With HSE06 hybrid DFT, we obtain for a S atom occupying a N lattice site (S(N)) (site 3 of 4) in HfTi₅N₆ [#123] (1 in 24) a density of states within about 0.4 eV of the Fermi level of 0.318 states/eV per atom.
With HSE06 hybrid DFT, we obtain for Ni substituting for Zn (next to 4 Al and 8 Zn) in Zn3Al [P4/mmm] (1 in 24) a density of states within about 0.4 eV of the Fermi level of 0.245 states/eV per atom.